According to ωB97M-V//ωB97X-D3(BJ), the reactant complex of the gas-phase abstraction Cu(Me-amd) + Cl → Cu(CH3NC(CH2)NCH3) + HCl (doublet; Me-amd: N,N'-dimethylacetamidinate) (remark: not checked against measurements) has an enthalpy at 298 K relative to the separated reactants of -320.1 kJ/mol.
At the PW6B95-D3(BJ)//ωB97X-D3(BJ) level, the gas-phase adduct of Hf(CH$_{3}$O)$_{2}$Cl$_{2}$ with CH$_{3}$OH preceding protonolysis to Hf(CH$_{3}$O)$_{3}$Cl and HCl (in the singlet electronic state) (remark: not checked against measurements) shows an enthalpy at 298 K relative to the separated reactants of -64.8 kJ/mol.
According to r²SCAN-D4//ωB97X-D3(BJ), the pre-reaction complex for the gas-phase abstraction reaction In(CH$_{3}$)$_{3}$ + NH$_{2}$ → In(CH$_{2}$)(CH$_{3}$)$_{2}$ + NH$_{3}$ (total electron spin 1/2) (remark: not checked against measurements) has an enthalpy at 298 K relative to the separated reactants of -80.6 kJ/mol.
According to ωB97M-V//ωB97X-D3(BJ), the reactant complex of the gas-phase insertion Ti(CH3)2Cp2 + SiCl2 → Ti(SiCl2CH3)(CH3)Cp2 (in the singlet electronic state) (remark: not checked against measurements) has an enthalpy at 298 K relative to the separated reactants of -26.3 kJ/mol.
According to PW6B95-D3(BJ)//ωB97X-D3(BJ), the post-reaction complex of the gas-phase silylation Nb(N(CH$_{3}$)$_{2}$)5 + Si$_{2}$H$_{6}$ → Nb(N(CH$_{3}$)$_{2}$)4(SiH$_{3}$) + SiH$_{3}$N(CH$_{3}$)$_{2}$ (in the singlet electronic state) (remark: not checked against measurements) has an enthalpy at 298 K relative to the separated reactants of -14.0 kJ/mol.
At the r²SCAN-D4//ωB97X-D3(BJ) level, the product complex of the gas-phase silylation Co(tmeda)Cl2 + SiH2Cl2 → Co(SiHCl2)(tmeda)Cl + HCl (quartet; tmeda: tetramethylethylenediamine) (remark: not checked against measurements) shows an enthalpy at 298 K relative to the separated reactants of 70.3 kJ/mol.
According to r²SCAN-D4//ωB97X-D3(BJ), the pre-reaction complex for the gas-phase abstraction reaction Ga(C$_{2}$H$_{5}$)$_{3}$ + NH$_{2}$ → Ga(CH$_{3}$CH)(C$_{2}$H$_{5}$)$_{2}$ + NH$_{3}$ (total electron spin 1/2) (remark: not checked against measurements) has an enthalpy at 298 K relative to the separated reactants of -130.0 kJ/mol.
At the PBE0-D3(BJ)//ωB97X-D3(BJ) level, an intermediate of the gas-phase reaction MoOF4 + Si(OSiH3)3 → MoF4 + Si(O)(OSiH3)3 (doublet, with both the old and the new bonds; second reactant: a molecular model of an E′ centre, which is a threefold Si with an unpaired electron; surface modeled: silica) (remark: not checked against measurements) shows an enthalpy at 298 K relative to the separated reactants of -280.3 kJ/mol.
At the PBE0-D3(BJ)//ωB97X-D3(BJ) level, the reactant complex of the gas-phase protolysis TaH3Cp2 + HCl → TaH3CpCl + CpH (in the singlet electronic state) (remark: not checked against measurements) shows an enthalpy at 298 K relative to the separated reactants of -34.4 kJ/mol.
At the PW6B95-D3(BJ)//ωB97X-D3(BJ) level, the reactant complex of the gas-phase abstraction Ru(cymene)(chd) + CH3 → Ru(cyclo[C(CH(CH2)(CH3))CHCHC(CH3)CHCH])(chd) + CH4 (doublet; chd: 1,3-cyclohexadiene, cymene: p-cymene) (remark: not checked against measurements) shows an enthalpy at 298 K relative to the separated reactants of -6.2 kJ/mol.
At the ωB97M-V//ωB97X-D3(BJ) level, the reactant complex of the gas-phase protolysis Nb((CH3)3CN)(N(CH3)2)3 + (CH3)3CNH2 → Nb((CH3)3CNH)((CH3)3CN)(N(CH3)2)2 + HN(CH3)2 (singlet) (remark: not checked against measurements) shows an enthalpy at 298 K relative to the separated reactants of -36.7 kJ/mol.
At the PBE0-D3(BJ)//ωB97X-D3(BJ) level, the MoH$_{2}$(O)$_{2}$···SiH$_{3}$I product complex formed by gas-phase ligand exchange between MoH(O)$_{2}$I and SiH$_{4}$ (in the singlet electronic state) (remark: not checked against measurements) shows an enthalpy at 298 K relative to the separated reactants of 18.8 kJ/mol.
According to PW6B95-D3(BJ)//ωB97X-D3(BJ), the reactant complex of the gas-phase oxidative addition Rh(MeCp) + PH3 → RhH(MeCp)(PH2) (triplet multiplicity) (remark: not checked against measurements) has an enthalpy at 298 K relative to the separated reactants of -147.5 kJ/mol.
According to r²SCAN-D4//ωB97X-D3(BJ), the pre-reaction complex of the gas-phase ligand exchange NbI$_{5}$ + Al(C$_{2}$H$_{5}$)$_{3}$ → Nb(C$_{2}$H$_{5}$)I$_{4}$ + Al(C$_{2}$H$_{5}$)$_{2}$I (in the singlet electronic state) (remark: not checked against measurements) has an enthalpy at 298 K relative to the separated reactants of -29.7 kJ/mol.
At the PW6B95-D3(BJ)//ωB97X-D3(BJ) level, the product complex (PC) for the silylation Al(CH$_{3}$)$_{3}$(g) + Si$_{2}$Cl$_{6}$(g) → Al(SiCl$_{3}$)(CH$_{3}$)$_{2}$(g) + SiCl$_{3}$CH$_{3}$(g) (in the singlet electronic state) (remark: not checked against measurements) shows an enthalpy at 298 K relative to the separated reactants of -79.5 kJ/mol.
At the PBE0-D3(BJ)//ωB97X-D3(BJ) level, the pre-reaction complex of the gas-phase ligand exchange ReF$_{6}$ + TiCl$_{4}$ → ReClF$_{5}$ + TiCl$_{3}$F (total electron spin 1/2) (remark: not checked against measurements; strong spin-orbit coupling is left out) shows an enthalpy at 298 K relative to the separated reactants of -7.1 kJ/mol.
At the r²SCAN-D4//ωB97X-D3(BJ) level, the reactant complex of the gas-phase protolysis MoOCl3 + N2H4 → MoO(NH2NH)Cl2 + HCl (doublet) (remark: not checked against measurements) shows an enthalpy at 298 K relative to the separated reactants of -136.1 kJ/mol.
According to PW6B95-D3(BJ)//ωB97X-D3(BJ), the product complex (PC) of the gas-phase protolysis reaction Sc(N(CH$_{3}$)$_{2}$)3 + HI → Sc(N(CH$_{3}$)$_{2}$)2I + HN(CH$_{3}$)$_{2}$ (in the singlet electronic state) (remark: not checked against measurements) has an enthalpy at 298 K relative to the separated reactants of -256.9 kJ/mol.
According to r²SCAN-D4//ωB97X-D3(BJ), the product complex of the gas-phase protolysis NiCp2 + PH3 → Ni(PH2)Cp + CpH (triplet multiplicity) (remark: not checked against measurements) has an enthalpy at 298 K relative to the separated reactants of 73.3 kJ/mol.
According to PW6B95-D3(BJ)//ωB97X-D3(BJ), the reactant complex of the gas-phase abstraction Cu(iPr-amd) + NH2 → Cu(CH3CH(CH3)NC(CH3)NC(CH3)CH3) + NH3 (doublet; iPr-amd: N,N'-diisopropylacetamidinate) (remark: not checked against measurements) has an enthalpy at 298 K relative to the separated reactants of -202.6 kJ/mol.
At the PBE0-D3(BJ)//ωB97X-D3(BJ) level, the TaH$_{3}$Cl$_{2}$···AlH$_{2}$Cl product complex formed by gas-phase ligand exchange between TaH$_{2}$Cl$_{3}$ and AlH$_{3}$ (in the singlet electronic state) (remark: not checked against measurements) shows an enthalpy at 298 K relative to the separated reactants of -170.6 kJ/mol.
According to PBE0-D3(BJ)//ωB97X-D3(BJ), an intermediate of the gas-phase ligand exchange Cu(dmap)2 + SiH2Cl2 → CuH(dmap) + SiHCl2OCH(CH2N(CH3)2)(CH3) (doublet, with both the old and the new bonds; dmap: 1-dimethylamino-2-propoxide) (remark: not checked against measurements) has an enthalpy at 298 K relative to the separated reactants of -56.6 kJ/mol.
At the r²SCAN-D4//ωB97X-D3(BJ) level, the product complex of the gas-phase protolysis Ir(EtCp)(CO)2 + HI → IrI(CO)2 + EtCpH (singlet; EtCpH: 1-ethylcyclopentadiene) (remark: not checked against measurements) shows an enthalpy at 298 K relative to the separated reactants of -53.7 kJ/mol.
At the r²SCAN-D4//ωB97X-D3(BJ) level, the reactant complex of the gas-phase ligand exchange Cu(hfac)(cod) + AlH3 → CuH(cod) + AlH2(hfac) (singlet; cod: 1,5-cyclooctadiene, hfac: hexafluoroacetylacetonate) (remark: not checked against measurements) shows an enthalpy at 298 K relative to the separated reactants of -60.6 kJ/mol.